Simulation summary

Within DFT-LDA, AlGaO2 in Imm2 (remark: doubtful: it includes the strain energy of another functional's geometry) is found to have an energy of mixing from GaO and AlO in the Immm structure of -48.67 meV/atom.